Simulation summary

Crystal & Symmetry & Theory & Formation energy [eV per atom] \\
\hline
LaPd₂VO₆ & Pnma, #62 & r²SCAN & -2.01 \\
Cs₄GeO₃(NH₂)₂ & P2₁/c, #14 & r²SCAN & -1.07 \\